Computed values

* multilayer MoSe₂ (N = 4) in the AbA–CaC–AbA–BaB stacking arrangement, sites lettered from the bottom, anions in capitals: rev-vdW-DF2 (remark: not checked against measurements) interplanar spacing across the van der Waals gap between layers 1 and 2 from the bottom 3.155 Å, interplanar spacing across the van der Waals gap between layers 2 and 3 from the bottom 3.156 Å, interplanar spacing across the van der Waals gap between layers 3 and 4 from the bottom 3.162 Å